| formula | symmetry | case | functional | computed bandgap energy [eV] |
|---|---|---|---|---|
| Rb$_{4}$PtAs$_{2}$(11$\bar{2}$0) slab | R$\bar{3}$m | 5.8 Å thick film | hybrid DFT (HSE06) | 0.00 |
| Ti$_{5}$PtZn$_{2}$(100) slab | I4/mmm | 9.5 Å thick film | hybrid DFT (HSE06) | 0.00 |
| TaCoNi | I4mm | - | DFT (LDA) | 0.00 |
| RhZn$_{2}$Al$_{6}$ | P$\bar{6}$2m | - | r²SCAN+D3(BJ)-ATM | 0.00 |
| HfPd$_{6}$In | P4/mmm | - | hybrid DFT (HSE06) | 0.00 |
| Hf$_{2}$Sn(001) slab | I4/mmm | 14.4 Å thick film | vdW-DF-C09 | 0.00 |
| hexagonal barium bromide(10$\bar{1}$0) slab | P$\bar{6}$2m | 21.9 Å thick film | DFT (PBEsol) | 3.78 |
| Mn$_{10}$FeOs | P1 | - | DFT (PBEsol) | 0.00 |
| TiNb$_{2}$Ge$_{6}$ | C222 | - | PBEsol+DMFT | 0.00 |
| ordered Sc$_{2}$PSe$_{0.25}$S$_{0.75}$ | Fmm2 | - | HSEsol | 0.00 |
| lead zirconate | R$\bar{3}$ | - | TM | 2.86 |
| CsLiTeBr$_{6}$ | P312 | - | DFT (PBEsol) | 2.63 |
| KTl(10$\bar{1}$0) slab | P6$_{3}$/mmc | 13.9 Å thick film | DFT (PBEsol) | 0.00 |
| CoCu2Al | R3m | (11-20) surface, 3.9 Å film | PBEsol+DMFT | 0.00 |
| CaMg$_{5}$La$_{2}$(100) slab | I4/mmm | 12.4 Å thick film | HSE12 | 0.00 |
| K2CdCl4 | C2/m | (100) surface, 22.9 Å film | hybrid DFT (HSE06) | 5.00 |